Computed values

At the optB86b-vdW level, In2Al2P3As (R3m) (-1.5% biaxial strain in the (0001) plane) shows a volume of 23 Å³ per atom.
According to DFT-LDA, Nb4Ni (Fmmm, #69) has a density of states within about 0.2 eV of the Fermi level of 1.013 states/eV per atom.
According to hybrid DFT (HSE06), V8NiPd2Pt (C2/m, #12) has a calculated band gap of 0.0 eV.
According to rev-vdW-DF2, PbSi2CGe2 (Imm2) (remark: doubtful: it includes the strain energy of another functional's geometry) has a formation energy of 0.4 eV per atom.
At the r2SCAN+SOC level, MgInZr8Ag2 (I4/mmm) shows a density of states within about 0.4 eV of the Fermi level of 0.801 states/eV per atom.
According to DFT (PBEsol), Li2SnGeS4 (I-42m, #121) has a volume of 20 Å³ per atom.
At the PBEsol+U level, Li2BaHfO4 (I-42m, #121) shows an electron effective mass of 0.55 electron masses.
According to HISS+SOC, MgIr2Sn2 (P-3m1, #164) (biaxially strained by +0.75% in the (11-20) plane) has a volume of 19 Å³ per atom.